DFT results

crystal & space group & case & theory & remark & net spin on the atom (in its Voronoi cell) [electrons] & net d spin on the atom (in its PAW sphere) [electrons] \\
\hline
quartz (silicon dioxide) & P3_221, No. 154 & complex formed by P on the Si site and F on the O site (P_Si–F_O), charge +1, spin 1/2, about C1 symmetry, nucleus: Si with 4 O at 1.59 to 1.68 Å, 2.97 Å from the atom with the most spin, mean of 2 alike & HSE06 hybrid DFT & this charge is never the stable one & 0.001 & 0.001 \\